Calculations on the reaction N-H* + Ru(EtCp)2 → N-Ru(EtCp)* + EtCpH (Ru(EtCp)2 = bis(ethylcyclopentadienyl)ruthenium) on a-Si3N4 with 4.3 F/nm² and 4.3 NH/nm² (surface cell area 1.16 nm², p = 10 Pa) with transition-state theory on r2SCAN+rVV10 (remark: this method missed its lab check on sticking probabilities; crowded by its periodic images; its edge-sharing tetrahedra may be unusually reactive; one patch of a glass that a learned potential made; the slab has a lower form) yield an Arrhenius activation energy Ea with the adsorbed state as initial state, T = 250 °C of 2.42 eV, a log10 of the attempt frequency for reaction from the adsorbed state in s⁻¹ at 250 °C of 12.9, a base-10 logarithm of the unimolecular rate constant from the adsorbed state in s⁻¹ at 250 °C of -10.4 and a log10 of the forward rate per site in s⁻¹ at 250 °C, ignoring the reverse reaction of -16.3.
Calculations on the reaction Ru(tmm)(CO)3 → Ru(tmm)(CO)2* + CO* (Ru(tmm)(CO)3 = tricarbonyl(trimethylenemethane)ruthenium) at a full inhibitor layer of isopropanol (bound by iPrOH → C3H7O* + ½ H2; 5.0 per nm²) on bare TiN(100) surface (surface cell area 1.78 nm², p = 10 Pa) with transition-state theory on rev-vdW-DF2//r2SCAN+rVV10 (remark: not checked against measurements; its electronic state is in doubt; with estimated vibrations) yield an Arrhenius activation energy Ea with the adsorbed state as initial state, T = 250 °C of 2.33 eV, a base-10 logarithm of the unimolecular rate constant from the adsorbed state in s⁻¹ at 250 °C of -11.1 and a log10 of the forward rate per site in s⁻¹ at 250 °C, ignoring the reverse reaction of -22.0.